{"compound": "bare rutile GeO2(110)", "system": "ordered monolayer of the carboxylic acid C13H26O2 (R-COOH → RCOO* + H*, R = dodecyl, H* on a surface anion), 4.2 molecules per nm², 3 per cell", "method": "rev-vdW-DF2", "remark": "not checked against measurements; sensitive to the slab's thickness; protons moved, so the layer isn't quite the equation's product", "reaction energy per molecule relative to the uncoated surface and gas-phase molecules (negative = favorable) [eV]": -2.66, "grafting energy per unit area from the vapour onto the ungrafted surface (negative = favourable) [eV/nm²]": -11.2}
{"compound": "adsorbate-free RuO2(110)", "system": "ordered monolayer of the thiol C8H18S (R-SH → RS* + H*, R = octyl, H* on a surface anion), molecular coverage 5.1 nm⁻², 2 per periodic cell", "method": "rev-vdW-DF2", "remark": "not checked against measurements; r2SCAN+rVV10's magnetism here may be an artefact; a packing that reacted further is lower, so the layer may not last; without spin, though the layer may be magnetic", "reaction energy per molecule relative to the uncoated surface and gas-phase molecules (negative = favorable) [eV]": -2.39, "grafting energy per unit area from the vapour onto the ungrafted surface (negative = favourable) [eV/nm²]": -12.2}
{"compound": "unmodified ZrO2(001) in the monoclinic phase", "system": "ordered monolayer of the carboxylic acid C5H10O2 (R-COOH → RCOO* + H*, R = butyl, H* on a surface anion), molecular coverage 2.48 nm⁻², 2 per periodic cell", "method": "BEEF-vdW on rev-vdW-DF2 geometries", "remark": "not checked against measurements; the surface may rebuild to a lower form; includes a rearrangement of the surface", "reaction energy per molecule relative to the uncoated surface and gas-phase molecules (negative = favorable) [eV]": -2.09}
{"compound": "bare tetragonal SrTiO3(001), SrO-ended", "system": "ordered monolayer of the amine C10H6F17N (R-NH2 → RNH2*, R = 1H,1H,2H,2H-perfluorodecyl), 2.2 molecules per nm², 2 per cell", "method": "optB88-vdW on rev-vdW-DF2 geometries", "remark": "not checked against measurements", "reaction energy per molecule relative to the uncoated surface and gas-phase molecules (negative = favorable) [eV]": -1.85}
{"compound": "bare AlN(10-10)", "system": "ordered monolayer of the carboxylic acid C13H10O2 (R-COOH → RCOO* + H*, R = biphenyl-4-yl, H* on a surface anion), 3.24 molecules per nm², 1 per cell", "method": "rev-vdW-DF2", "remark": "not checked against measurements", "reaction energy per molecule relative to the uncoated surface and gas-phase molecules (negative = favorable) [eV]": -5.23, "grafting energy per unit area from the vapour onto the ungrafted surface (negative = favourable) [eV/nm²]": -16.9}
{"compound": "bare Al(111)", "system": "ordered monolayer of the alcohol C18H38O (R-OH → RO* + ½ H2, R = octadecyl), 3.63 molecules per nm², 1 per cell", "method": "r2SCAN+rVV10 on rev-vdW-DF2 geometries", "remark": "not checked against measurements; a thicker slab binds a little more weakly", "reaction energy per molecule relative to the uncoated surface and gas-phase molecules (negative = favorable) [eV]": -2.57}
{"compound": "clean wurtzite ZnO(10-10) slab", "system": "ordered monolayer of the thiol C2H6S (R-SH → RS* + H*, R = ethyl, H* on a surface anion), molecular coverage 4.47 nm⁻², 3 per periodic cell", "method": "optB88-vdW on rev-vdW-DF2 geometries", "remark": "not checked against measurements", "reaction energy per molecule relative to the uncoated surface and gas-phase molecules (negative = favorable) [eV]": -2.01}
{"compound": "pristine (111) facet of Rh", "system": "ordered monolayer of the alkyne C20H38 (R-C≡CH → RCC* + ½ H2, R = octadecyl), molecular coverage 5.36 nm⁻², 1 per periodic cell", "method": "optB88-vdW on rev-vdW-DF2 geometries", "remark": "not checked against measurements", "reaction energy per molecule relative to the uncoated surface and gas-phase molecules (negative = favorable) [eV]": -3.84}
{"compound": "adsorbate-free β-phase Ga2O3(010)", "system": "ordered monolayer of the thiol C6H6S (R-SH → RS* + H*, R = phenyl, H* on a surface anion), molecular coverage 1.46 nm⁻², 1 per periodic cell", "method": "rev-vdW-DF2", "remark": "not checked against measurements; the uncoated surface has a lower, rebuilt form", "reaction energy per molecule relative to the uncoated surface and gas-phase molecules (negative = favorable) [eV]": -2.85, "grafting energy per unit area from the vapour onto the ungrafted surface (negative = favourable) [eV/nm²]": -4.1}
{"compound": "bare GaN(10-10)", "system": "ordered monolayer of the phosphonic acid C12H11O3P (R-PO(OH)2 → RPO3H* + H*, R = biphenyl-4-yl, H* on a surface anion), 2.43 molecules per nm², 2 per cell", "method": "rev-vdW-DF2", "remark": "not checked against measurements; protons moved, so the layer isn't quite the equation's product", "reaction energy per molecule relative to the uncoated surface and gas-phase molecules (negative = favorable) [eV]": -5.52, "grafting energy per unit area from the vapour onto the ungrafted surface (negative = favourable) [eV/nm²]": -13.4}
{"compound": "bare La2O3(0001) in its hexagonal polymorph", "system": "ordered monolayer of the thiol C12H26S (R-SH → RS* + H*, R = dodecyl, H* on a surface anion), molecular coverage 4.99 nm⁻², 2 per periodic cell", "method": "BEEF-vdW on rev-vdW-DF2 geometries", "remark": "not checked against measurements; includes a rearrangement of the surface", "reaction energy per molecule relative to the uncoated surface and gas-phase molecules (negative = favorable) [eV]": -0.73}
{"compound": "adsorbate-free MgO(100)", "system": "ordered monolayer of the carboxylic acid C5H10O2 (R-COOH → RCOO* + H*, R = butyl, H* on a surface anion), molecular coverage 3.79 nm⁻², 1 per periodic cell", "method": "optB88-vdW on rev-vdW-DF2 geometries", "remark": "not checked against measurements", "reaction energy per molecule relative to the uncoated surface and gas-phase molecules (negative = favorable) [eV]": -1.89}